Computed values

a Ge dangling bond (backed by two Ge and one O) with added SH near the interface of HfO2 on Ge(001) (0.3 Å into the Ge from interface 2, the lower (001) face of Ge against HfO2) was studied in DFT-r2SCAN (remark: one site in one model; the site was built around H, so may be tight; a lower structure may be missing; a nearby site is lower; a lower state of another sort isn't counted; not checked against measurements), where its passivation reaction energy (negative if exothermic) exchanging atoms with orthorhombic S8 and H2 molecules (Fermi level at mid-gap of Ge) equals 0.17 eV and its energy change on passivation by H2S, giving off 1/2 H2, with the Fermi level at the centre of the germanium band gap (negative if energy is released) equals 0.45 eV.